Calculated properties

formula & case & theory & remark & mixing energy relative to isostructural TaRhTe4 and TaRhS4 sheets [meV/atom] \\
\hline
Ta2Rh2TeS7 & sheet & RPBE & doubtful: it includes the strain energy of another functional's geometry & -39.86 \\